Simulation summary

Within r²SCAN, HfZrMoAu (P4mm) is found to have a density of states at the Fermi level with spin-orbit coupling of 0.74 per eV per atom. Within r²SCAN, Ir2ZnGe (P4/mmm) is found to have a density of states at the Fermi level with spin-orbit coupling of 0.30 per eV per atom.